First-principles data

We ran HSE03 on neighborite (NaMgF₃) (uniaxial ε_[100] = +4.5%, ε⊥ = 0) and found that its computed band gap is 8.61 eV.